{"formula": "MgLa2Zn4Si3", "sg": "P-4m2", "case": "Ni substituting for Zn (site 3 of 3), 12.5% Ni", "xc": "vdW-DF2", "remark": "doubtful", "density of states within about 0.4 eV of the Fermi level [states/eV per atom]": 0.289}
{"formula": "GST-124", "sg": "R3m", "case": "Sb-site Cd (site 1 of 2), site fraction 1/8", "xc": "rVV10", "theoretical widest gap near the Fermi level [eV]": 0.230, "theoretical gap between filled and empty levels [eV]": 0.000}
{"formula": "(100) Ga4 La1 Ti2 surface", "sg": "I4/mmm", "case": "thickness t = 13.7 Å", "xc": "PBEsol", "surface energy [J/m2]": 1.52}
{"formula": "(001) Bi1 Lu1 O4 surface", "sg": "P2/c", "case": "thickness t = 10.8 Å", "xc": "HSE06", "theoretical smallest direct gap [eV]": 2.439}